When Cd2Hg2STe3 (R3m) is calculated with Stillinger-Weber (force field), the lowest ω_opt(Γ) (< 0 if imaginary) is 30.54 cm⁻¹.

When BaS6W2 (C2/m) is calculated with LDA, the harmonic mean of the directional hole effective masses is 0.575 m0.

When H4SnNCl3 (R3) (at 3 GPa) is calculated with rVV10, the atomic volume is 17.3 Å³/atom.

We ran r2SCAN on Pb5SnS5Se (P3m1) (+3.6% biaxial strain in the (0001) plane, other dimensions held) and found that its mean distance to the closest neighbouring atom is 2.951 Å, its shortest Se nearest-neighbour distance is 3.025 Å and its maximum first-shell Se–neighbour separation r_max is 3.190 Å.

We ran PET-OMAD-S (machine-learned potential) on CHf3N3Nb (Pmm2) and found that its enthalpy of formation is -1.60 eV atom⁻¹.

We ran HSE06 on open-framework Si (Si24) (Cmcm) (+3.38% shear strain between [010] and [001]) and found that its calculated band-gap energy is 1.00 eV. When unstrained Si (open-framework Si24, Cmcm) is measured, the band gap is 1.3 eV (quasidirect).

We ran r2SCAN on LaLi2ScTe4 (P2/m) and found that its unit-cell parameter a is 7.480 Å, its b-axis length is 4.367 Å, its cell length c is 7.596 Å, its theoretical density is 5.029 g/cc, its mean distance to the closest neighbouring atom is 3.026 Å and its conventional unit cell angle β is 109.6 degrees.

When MgZn3S2Se2 (R3m) (-1% uniaxial strain along [0001]) is calculated with GW (G0W0 from r2SCAN), the calculated lowest direct bandgap is 2.979 eV.